First-principles data

## cubic LaAlO3 (space group Pm-3m), +1% biaxial strain in the (001) plane, other dimensions held
LAK results
computed min. direct gap: 4.172 eV
measured: unstrained LaAlO3 (perovskite, R-3c): band gap = 5.6 eV

## Bi2Se2Te, 2D sheet
LDA results
computed min. direct gap: 1.247 eV

## CdZnO2 (space group P-4m2)
PBE0 results
computed min. direct gap: 2.140 eV

## KCaCO3F (space group P-6m2), +2% biaxial strain in the (0001) plane, other dimensions held
PBE results
computed min. direct gap: 4.243 eV